{"formula": "triclinic In4Ga2P3Sb3", "sg": "P1, triclinic", "case": "neutral V(In) (site 4 of 4), 36-atom cell, from the pure elements", "xc": "DFT (r2SCAN)", "defect formation energy [eV]": 1.84}
{"formula": "Sr2SiCN4", "sg": "C2/m", "case": "Ga substituting for Si, 1 in 4", "xc": "DFT (r2SCAN)", "lattice constant a [Å]": 11.36, "lattice constant b [Å]": 3.999, "lattice constant c [Å]": 6.754, "mean distance from the doped site to its 2 nearest neighbours [Å]": 1.729, "change in volume per atom [%]": 0.987}
{"formula": "Sc2Te3", "sg": "R-3", "case": "(11-20) surface, 7.0 Å film", "xc": "hybrid DFT (HSE06)", "electron affinity [eV]": 4.32}
{"formula": "rhombohedral lithium iron lead oxide LiFePb2O6", "sg": "R3, rhombohedral", "xc": "r2SCAN+rVV10", "remark": "doubtful: the cells may be in different spin or electronic states, so their differences needn't come from the stated change", "density of states within about 0.4 eV of the Fermi level [states/eV per atom]": 0.117, "spin polarisation near the Fermi level [%]": 98.26, "largest spin moment on one atom [μB]": 3.971}
{"formula": "tetragonal BeSiP2", "sg": "I-42d, tetragonal", "xc": "MACE-MPA-0+D3(BJ) (machine-learned potential)", "shear modulus (Hill average) [GPa]": 58.22, "Young's modulus (Hill average) [GPa]": 148.1, "elastic constant C11 [GPa]": 156.0, "elastic constant C12 [GPa]": 83.37, "elastic constant C13 [GPa]": 84.87, "elastic constant C33 [GPa]": 154.9}
{"formula": "ZrSe2I2", "case": "As(Se) (site 1 of 2) in a sheet, 1 in 12", "xc": "HSEsol", "ionization energy [eV]": 5.87}
{"formula": "Ti8HfVGe6", "sg": "I-42m", "xc": "PET-OMat-S (machine-learned potential)", "bulk modulus [GPa]": 129}
{"formula": "monoclinic Pb6Se5Te", "sg": "C2/m, monoclinic", "case": "neutral V(Se) (site 1 of 3), 36-atom cell", "xc": "hybrid DFT (HSE06)", "calculated gap between filled and empty levels [eV]": 0.000}
{"formula": "rhombohedral MgNi2AsO6", "sg": "R3, rhombohedral", "case": "Si(As), 1 in 4", "xc": "hybrid DFT (HSE06)", "remark": "doubtful: the cells may differ in a second way, such as a distortion that only some of them made, so their differences needn't come from the stated change", "substitution energy [eV]": -4.55}
{"formula": "cubic intermetallic ScZrIrAg", "sg": "F-43m, cubic", "case": "neutral V(Ir), 32-atom cell, from the pure elements", "xc": "hybrid DFT (HSE06)", "remark": "doubtful: it includes the strain energy of another functional's geometry", "defect formation energy [eV]": 3.37}
{"formula": "monoclinic barium stannate", "sg": "C2/c, monoclinic", "xc": "DFT (PBEsol)", "energy of formation [eV/atom]": -2.16}
{"formula": "tetragonal magnesium boron nitride", "sg": "P4/mmm, tetragonal", "case": "(110) face, 4.4 Å film", "xc": "DFT (r2SCAN)", "electron affinity [eV]": 2.93}
{"formula": "triclinic K2Cu3Ge5O14", "sg": "P-1, triclinic", "case": "neutral V(O) (site 6 of 7), 48-atom cell, from the pure elements", "xc": "hybrid DFT (HSE06)", "defect formation energy [eV]": 3.32}
{"formula": "orthorhombic intermetallic BaCa2Sn", "sg": "Cmcm, orthorhombic", "case": "(001) face, 13.5 Å film", "xc": "HSE03+SOC", "work function [eV]": 2.43}
{"formula": "Sc4BiSe3", "sg": "I4/mmm", "xc": "DFT (r2SCAN)", "energy of formation [eV/atom]": -1.52}
{"formula": "Hf2ZrTiN4", "sg": "P3m1", "case": "(11-20) surface, 7.7 Å film", "xc": "hybrid DFT (HSE06)", "work function [eV]": 3.91}
{"formula": "orthorhombic intermetallic Ni2AuGa", "sg": "Pmma, orthorhombic", "xc": "MACE-MPA-0 (machine-learned potential)", "lowest optical phonon at the zone centre (negative if imaginary) [cm⁻¹]": 60.30}
{"formula": "monoclinic In2Ga3P3Sb2", "sg": "Cm, monoclinic", "case": "neutral V(P) (next to 4 Ga), 30-atom cell, from the pure elements", "xc": "DFT (r2SCAN)", "remark": "doubtful", "defect formation energy [eV]": 2.39}
{"formula": "W2Cu5Pt7Ni2", "sg": "I-42m", "xc": "DFT (PBEsol)", "volume [Å³/atom]": 13.5}
{"formula": "orthorhombic intermetallic Ca3Mg2In2", "sg": "Immm, orthorhombic", "case": "(100) face, 9.3 Å film", "xc": "hybrid DFT (HSE06)", "density of states within about 0.2 eV of the Fermi level [states/eV per atom]": 0.482}
{"formula": "monoclinic calcium orthovanadate", "sg": "C2/m, monoclinic", "xc": "vdW-DF3-opt2", "mean electron mass [m_e]": 1.88}
{"formula": "orthorhombic intermetallic RhCo5Ni2", "sg": "Pmmn, orthorhombic", "case": "(100) face, 8.1 Å film", "xc": "hybrid DFT (HSE06)", "remark": "doubtful: it includes the strain energy of another functional's geometry", "surface energy [J/m2]": 1.54}
{"formula": "Nb5WMn4", "sg": "P4/mmm", "case": "(101) surface, 9.0 Å film", "xc": "DFT (PBEsol)", "net moment [μB/atom]": 0.42}
{"formula": "Ba4Ta2O9", "sg": "P63/m", "case": "Ge substituting for Ta, 1 in 4", "xc": "DFT (PBEsol)", "net spin moment of the cell [μB]": 1, "largest spin moment on one atom [μB]": 0.202}